otherwise H-covered Si(001)-2×1 with unrebonded SB steps, reaction AsH3(g) → AsH2* + H* (dissociative adsorption) at two neighbouring atoms of a step's edge (bare Si and bare Si), 4.73 nm² cell / rev-vdW-DF2//r2SCAN+rVV10 (remark: not checked against measurements) / ΔE_ads before reaction (negative if bound) -0.70 eV / E_rxn (product vs. separated reactants) -2.56 eV